DFT results

rhombohedral AuCrO2 (gold chromium oxide) (R-3m, no. 166)
functional: SevenNet-l3i5 (machine-learned potential)
remark: not the ground state; without LO-TO splitting
highest Γ-point phonon frequency: 560 cm^-1

hexagonal WMoN2 (tungsten molybdenum nitride) (P-6m2, no. 187), +1.2% [1-100]/[0001] shear strain
functional: optB88-vdW
DOS within ~0.2 eV of E_F: 0.435 states/eV per atom

monoclinic NaVPO5 (C2/c, no. 15), without spin polarization
functional: GGA-PBEsol
DOS within ~0.4 eV of E_F: 0.476 states/eV per atom
total energy referenced to the ferromagnetically initialised calculation: 207.0 meV per V atom

orthorhombic SiC (Pmm2, no. 25), +3% biaxial strain parallel to (100)
functional: GGA-PBEsol
longest Si–neighbour distance in the first coordination sphere: 2.549 Å
(100) out-of-plane strain: -1.290 %

trigonal MgCdS2 (magnesium cadmium sulfide) (P3m1, no. 156), ε_[1-100] = +0.5%, uniaxial
functional: GGA-PBE
elastic strain energy: 0.074 meV per atom
uniaxial stress (tension positive): 0.257 GPa

GaAlN2 (P3m1), -1% uniaxial strain along [1-100]
functional: MACE-MPA-0 (machine-learned potential)
elastic strain energy: 0.965 meV per atom
uniaxial stress (tension positive): -2.755 GPa

HfZr3O8 (I-42m), at 3 GPa
functional: r2SCAN meta-GGA
lowest optical phonon frequency at Γ (imaginary shown as negative): 86.86 cm^-1

Ge2PBr, atomically thin sheet
functional: DFT-LDA
electron effective mass: 0.17 m_e